a 6-atom Zn cluster on Si(100)-(2×1), with one H on each dimer atom, unreacted with the surface by r2SCAN+rVV10 (remark: this method missed its lab check; a lower flat form between the capping groups may have been missed; a larger cell may hold a lower, longer shape; rests on an intact structure that is metastable against reacting with the surface; the flat form isn't level) => energy of the heaped or upright form less the flat-lying form -0.55 eV